Compound & Symmetry & System & Theory & Result \\
\hline
one vanadium atom on an unsupported 1T-phase SnS$_2$ monolayer with one sulfur vacancy on the upper side & - & adsorption site on approach from below & r²SCAN+rVV10 & V Bader charge 1.27 e; m$_{Hirshfeld}$(V) 2.29 μ_B; net spin magnetization 3 μ_B; shortest V–S interatomic distance 2.25 Å; shortest V–Sn interatomic distance 2.75 Å \\
IrAl & No. 221 & substitutional V on the Al sublattice at an anti-phase boundary on (110), fault vector 1/2[1$\bar{1}$1], slid laterally off the ideal configuration & r2SCAN meta-GGA & vanadium Bader net charge at the nearest site to the fault plane 1.35 e; nearest-neighbour distance of V at the site closest to the fault plane 2.482 Å; Q$_{Bader}$(V), far from the fault 1.22 e; shortest interatomic distance to V at a site far from the fault 2.621 Å; relaxation volume Ω$_{rel}$ in the bulk-like region distant from the fault 1.8 Å^3 \\
single V atom on unsupported monolayer hexagonal BN with a one-ring, six-atom pore & - & where the adatom comes to rest & r²SCAN+rVV10 & V Bader charge 1.21 e; m$_{Hirshfeld}$(V) 2.61 μ_B; net spin magnetization 3 μ_B; shortest V–N interatomic distance 2.03 Å; shortest V–B interatomic distance 2.29 Å \\
Ru & No. 225 & V substituting for Ru at an intrinsic stacking fault (ISF) on (111) & r2SCAN meta-GGA & vanadium Bader net charge at the nearest site to the fault plane 1.17 e; nearest-neighbour distance of V at the site closest to the fault plane 2.589 Å; Q$_{Bader}$(V), far from the fault 1.16 e; shortest interatomic distance to V at a site far from the fault 2.67 Å; relaxation volume Ω$_{rel}$ in the bulk-like region distant from the fault -0.3 Å^3 \\
TaSi$_2$ & No. 180 & V substituting for Ta at the (0001) stacking fault, R = 1/6[2$\bar{1}$$\bar{1}$0] & r2SCAN meta-GGA & vanadium Bader net charge at the nearest site to the fault plane 0.92 e; nearest-neighbour distance of V at the site closest to the fault plane 2.573 Å; Q$_{Bader}$(V), far from the fault 0.94 e; shortest interatomic distance to V at a site far from the fault 2.542 Å; relaxation volume Ω$_{rel}$ in the bulk-like region distant from the fault -4.8 Å^3 \\
V adatom on free-standing 1H-WSe$_2$ monolayer with a W monovacancy & - & in its adsorbed configuration, reached from the upper face & r²SCAN+rVV10 & V Bader charge 1.16 e; m$_{Hirshfeld}$(V) 2.56 μ_B; net spin magnetization 1 μ_B; shortest V–Se interatomic distance 2.35 Å \\
single V adatom on a free-standing pristine GaS monolayer & - & where the adatom comes to rest & r²SCAN+rVV10 & V Bader charge 1.17 e; m$_{Hirshfeld}$(V) 1.82 μ_B; net spin magnetization 1 μ_B; shortest V–S interatomic distance 2.33 Å; shortest V–Ga interatomic distance 2.36 Å \\
Cu & Fm-3m & cleavage through a sheet of V on Cu sites in the (111) plane, 4.52 V per nm² or 1 per 4 primitive cells of the plane, neutral cell, cut between atomic planes 2.06 Å apart, with V in the crystal before cleaving & r2SCAN meta-GGA & net Bader charge of vanadium 0.97 e; d$_{min}$(V-Cu) 2.527 Å; V site moment, m(V) 1.96 μ_B; dilation normal to the plane of the sheet 0.10 Å \\